Calculated properties

With r²SCAN, we obtain for vacant O site near the boundary between non-crystalline SiO2 and non-crystalline InGaZnO4 (model 2) (1.8 Å into the amorphous SiO2 from interface 1, total charge 0, reaction: Si-Si + NH3 → Si-NH2 + H-Si) (remark: one path at one site in one model; may include a change elsewhere in the stack; more than one step, with one saddle converged; not checked against measurements) a transition-state energy, E_TS, with the bare neutral site and NH3 in the gas phase as the energy zero of 0.37 eV.